Formula & Symmetry & Theory & Result \\
\hline
Hg4OS3 & P-43m & r2SCAN & density ρ 8.01 g/cm^3; energy relative to competing phases 212 meV/atom; E_coh 1.88 eV/atom; DOS at the Fermi level 0.01 per eV per atom \\
CaGaO(BO3) & Ccc2 & r2SCAN & density ρ 3.26 g/cm^3; energy relative to competing phases 10 meV/atom; E_coh 5.92 eV/atom \\
LaPdSiH & P4/nmm & r2SCAN & density ρ 6.59 g/cm^3; energy relative to competing phases 26 meV/atom; E_coh 4.62 eV/atom; DOS at the Fermi level 0.45 per eV per atom \\
Fe3Co3Ga2B & P-62m & r2SCAN & density ρ 8.10 g/cm^3; energy relative to competing phases 102 meV/atom; E_coh 4.59 eV/atom; DOS at the Fermi level 0.51 per eV per atom \\